First-principles data

PBEsol+DMFT run on Nb4FeCu3 (space group P4/mmm) finished: calculated VBM–CBM gap = 0.00 eV
HSE06 run on AlAsS4 (space group I-4) finished: elastic modulus C33 = 37.79 GPa, elastic modulus C44 = 22.75 GPa, Poisson's ratio (Hill) = 0.221, isotropic aggregate V_P = 3.938 km/s, transverse sound velocity v_t of the polycrystalline aggregate = 2.357 km/s, Debye temperature derived from elastic moduli = 266.8 K